DFT results

BN (P-6m2), sheet, 2 layers
functional: LDA
remark: doubtful
IP: 6.14 eV

anticotunnite Rb₂S, (010)-oriented surface, 7.6 Å thick film
functional: PBE0@PBE
IP: 3.92 eV